DFT results

- NiCu₅ (space group Cmmm): r²SCAN net spin moment 0.00 μB per atom